{"formula": "ZrNb2B6", "sg": "P6/mmm", "xc": "DFT-r2SCAN", "volume-normalised absorption cross-section of a small spherical particle in water over 400–700 nm [μm²/μm³]": 21, "volume-normalised absorption cross-section of a small spherical particle in water over 700–1350 nm [μm²/μm³]": 3.8}
{"formula": "Sc4SnAsTe2", "sg": "#10", "xc": "DFT-r2SCAN", "volume-normalised absorption cross-section of a small spherical particle in water over 400–700 nm [μm²/μm³]": 14, "volume-normalised absorption cross-section of a small spherical particle in water over 700–1350 nm [μm²/μm³]": 6.2}
{"formula": "Y4Mg3Pt2", "sg": "#10", "xc": "DFT-r2SCAN", "volume-normalised absorption cross-section of a small spherical particle in water over 400–700 nm [μm²/μm³]": 23, "volume-normalised absorption cross-section of a small spherical particle in water over 700–1350 nm [μm²/μm³]": 7.2}
{"formula": "Mn2GeC", "sg": "#194", "xc": "DFT-r2SCAN", "volume-normalised absorption cross-section of a small spherical particle in water over 400–700 nm [μm²/μm³]": 10, "volume-normalised absorption cross-section of a small spherical particle in water over 700–1350 nm [μm²/μm³]": 3.0}
{"formula": "LiMgPdSn-type CrFeCoAl", "xc": "DFT-r2SCAN", "volume-normalised absorption cross-section of a small spherical particle in water over 400–700 nm [μm²/μm³]": 12, "volume-normalised absorption cross-section of a small spherical particle in water over 700–1350 nm [μm²/μm³]": 2.9}
{"formula": "ZrTa5Nb6", "sg": "#71", "xc": "DFT-r2SCAN", "volume-normalised absorption cross-section of a small spherical particle in water over 400–700 nm [μm²/μm³]": 17, "volume-normalised absorption cross-section of a small spherical particle in water over 700–1350 nm [μm²/μm³]": 3.6}
{"formula": "HfCo2P2", "sg": "#139", "xc": "DFT-r2SCAN", "volume-normalised absorption cross-section of a small spherical particle in water over 400–700 nm [μm²/μm³]": 14, "volume-normalised absorption cross-section of a small spherical particle in water over 700–1350 nm [μm²/μm³]": 4.5}
{"formula": "Ca3Pd8Bi", "sg": "#160", "xc": "DFT-r2SCAN", "volume-normalised absorption cross-section of a small spherical particle in water over 400–700 nm [μm²/μm³]": 18, "volume-normalised absorption cross-section of a small spherical particle in water over 700–1350 nm [μm²/μm³]": 5.3}
{"formula": "Rh2IrGa3", "sg": "P4/mmm", "xc": "DFT-r2SCAN", "volume-normalised absorption cross-section of a small spherical particle in water over 400–700 nm [μm²/μm³]": 15, "volume-normalised absorption cross-section of a small spherical particle in water over 700–1350 nm [μm²/μm³]": 7.2}
{"formula": "TiNi4Zn", "sg": "#216", "xc": "DFT-r2SCAN", "volume-normalised absorption cross-section of a small spherical particle in water over 400–700 nm [μm²/μm³]": 14, "volume-normalised absorption cross-section of a small spherical particle in water over 700–1350 nm [μm²/μm³]": 3.5}
{"formula": "MnRh3", "sg": "#221", "xc": "DFT-r2SCAN", "volume-normalised absorption cross-section of a small spherical particle in water over 400–700 nm [μm²/μm³]": 9.7, "volume-normalised absorption cross-section of a small spherical particle in water over 700–1350 nm [μm²/μm³]": 2.2}
{"formula": "Sc2Co2Sn", "sg": "#65", "xc": "DFT-r2SCAN", "volume-normalised absorption cross-section of a small spherical particle in water over 400–700 nm [μm²/μm³]": 14, "volume-normalised absorption cross-section of a small spherical particle in water over 700–1350 nm [μm²/μm³]": 5.5}
{"formula": "Ba2Pd4GaSn", "sg": "#164", "xc": "DFT-r2SCAN", "volume-normalised absorption cross-section of a small spherical particle in water over 400–700 nm [μm²/μm³]": 31, "volume-normalised absorption cross-section of a small spherical particle in water over 700–1350 nm [μm²/μm³]": 6.2}
{"formula": "La2Pd4AgZn3", "sg": "#115", "xc": "DFT-r2SCAN", "volume-normalised absorption cross-section of a small spherical particle in water over 400–700 nm [μm²/μm³]": 23, "volume-normalised absorption cross-section of a small spherical particle in water over 700–1350 nm [μm²/μm³]": 4.9}
{"formula": "VZn3", "sg": "#123", "xc": "DFT-r2SCAN", "volume-normalised absorption cross-section of a small spherical particle in water over 400–700 nm [μm²/μm³]": 14, "volume-normalised absorption cross-section of a small spherical particle in water over 700–1350 nm [μm²/μm³]": 4.7}
{"formula": "Pr2Ni2Cd", "sg": "P4/mbm", "xc": "DFT-r2SCAN", "volume-normalised absorption cross-section of a small spherical particle in water over 400–700 nm [μm²/μm³]": 17, "volume-normalised absorption cross-section of a small spherical particle in water over 700–1350 nm [μm²/μm³]": 4.7}
{"formula": "YNiSi2", "sg": "R-3m", "xc": "DFT-r2SCAN", "volume-normalised absorption cross-section of a small spherical particle in water over 400–700 nm [μm²/μm³]": 13, "volume-normalised absorption cross-section of a small spherical particle in water over 700–1350 nm [μm²/μm³]": 7.3}
{"formula": "LaRhAsF", "sg": "P4/nmm", "xc": "DFT-r2SCAN", "volume-normalised absorption cross-section of a small spherical particle in water over 400–700 nm [μm²/μm³]": 15, "volume-normalised absorption cross-section of a small spherical particle in water over 700–1350 nm [μm²/μm³]": 5.5}
{"formula": "Y2MgZrO", "sg": "#123", "xc": "DFT-r2SCAN", "volume-normalised absorption cross-section of a small spherical particle in water over 400–700 nm [μm²/μm³]": 18, "volume-normalised absorption cross-section of a small spherical particle in water over 700–1350 nm [μm²/μm³]": 7.0}
{"formula": "Au8AlSn2", "sg": "C2/m", "xc": "DFT-r2SCAN", "volume-normalised absorption cross-section of a small spherical particle in water over 400–700 nm [μm²/μm³]": 16, "volume-normalised absorption cross-section of a small spherical particle in water over 700–1350 nm [μm²/μm³]": 2.6}
{"formula": "CaAu2InGa", "sg": "#129", "xc": "DFT-r2SCAN", "volume-normalised absorption cross-section of a small spherical particle in water over 400–700 nm [μm²/μm³]": 28, "volume-normalised absorption cross-section of a small spherical particle in water over 700–1350 nm [μm²/μm³]": 3.7}
{"formula": "ScIr2Ga", "sg": "#225", "xc": "DFT-r2SCAN", "volume-normalised absorption cross-section of a small spherical particle in water over 400–700 nm [μm²/μm³]": 14, "volume-normalised absorption cross-section of a small spherical particle in water over 700–1350 nm [μm²/μm³]": 3.3}
{"formula": "Rh5IrPt6", "sg": "#71", "xc": "DFT-r2SCAN", "volume-normalised absorption cross-section of a small spherical particle in water over 400–700 nm [μm²/μm³]": 7.8, "volume-normalised absorption cross-section of a small spherical particle in water over 700–1350 nm [μm²/μm³]": 1.5}
{"formula": "CaNiPd2Ga4", "sg": "R-3m", "xc": "DFT-r2SCAN", "volume-normalised absorption cross-section of a small spherical particle in water over 400–700 nm [μm²/μm³]": 22, "volume-normalised absorption cross-section of a small spherical particle in water over 700–1350 nm [μm²/μm³]": 5.6}